First-principles data

[DFT (r2SCAN)] hexagonal Fe2Mn3O9W [P63cm]: stabilization energy of the lowest collinear or noncollinear state relative to the ferromagnet = 150 meV per magnetic atom
[DFT (r2SCAN)] Li4Rh2ZnPb [I-42d]: crystal density = 7.20 g cm⁻³, decomposition energy (negative if stable) = 33 meV/atom, cohesive energy E_c = 3.00 eV per atom, DOS at the Fermi level = 0.36 per eV per atom